Computed values

Crystal, Space group, Theory, Mean net atomic charge of Y from Bader analysis [e], Mean net atomic charge of Ag from Bader analysis [e], Mean net atomic charge of Si from Bader analysis [e]
Ag4YSi2, #65, r2SCAN meta-GGA, 1.74, -0.22, -0.42